First-principles data

Calculations on BaYb2NiO5 [Immm] with HSE06 hybrid DFT yield a theoretical min. direct gap of 3.62 eV.

With r2SCAN+rVV10, we obtain for BiGa$_2$Te$_4$ [I4/m] a theoretical min. direct gap of 0.71 eV and a theoretical band gap with SOC of 0.19 eV.

With HSE06 hybrid DFT, we obtain for PaO(PO$_4$) [C2/c] a theoretical min. direct gap of 5.02 eV, a theoretical band gap with SOC of 4.72 eV and a theoretical smallest direct gap including spin–orbit coupling (SOC) of 4.72 eV.

With HSE06 hybrid DFT, we obtain for SrBi$_2$B$_4$O$_{10}$ [P$\bar{1}$] a theoretical min. direct gap of 4.98 eV, a theoretical band gap with SOC of 4.35 eV and a theoretical smallest direct gap including spin–orbit coupling (SOC) of 4.37 eV.

With HSE06 hybrid DFT, we obtain for MgGaAlS$_4$ [I$\bar{4}$] a theoretical min. direct gap of 4.25 eV and a theoretical band gap with SOC of 4.23 eV.

With HSE06 hybrid DFT, we obtain for RbMn(NO$_2$)$_3$ [R3] a theoretical min. direct gap of 3.99 eV.

With HSE06 hybrid DFT, we obtain for Ti$_2$OsPdSb$_2$ [I$\bar{4}$2d] a theoretical min. direct gap of 1.26 eV, a theoretical band gap with SOC of 1.10 eV and a theoretical smallest direct gap including spin–orbit coupling (SOC) of 1.20 eV.

Calculations on CuMg2WO6 [P21/c] with HSE06 hybrid DFT yield a theoretical min. direct gap of 3.49 eV and a theoretical band gap with SOC of 3.43 eV.

Calculations on Fe$_2$InO$_4$ [C2/m] with HSE06 hybrid DFT yield a theoretical min. direct gap of 0.91 eV.

With HSE06 hybrid DFT, we obtain for GdTm(PO$_4$)$_2$ [I$\bar{4}$m2] (remark: 4f levels left out) a theoretical min. direct gap of 7.91 eV.

With HSE06 hybrid DFT, we obtain for Nd$_2$WO$_6$ [P2$_1$2$_1$2$_1$] (remark: 4f levels left out) a theoretical min. direct gap of 4.89 eV, a theoretical band gap with SOC of 4.80 eV and a theoretical smallest direct gap including spin–orbit coupling (SOC) of 4.80 eV.

Calculations on K2PtCl6-type Rb$_2$MoBr$_6$ with HSE06 hybrid DFT yield a theoretical min. direct gap of 1.44 eV.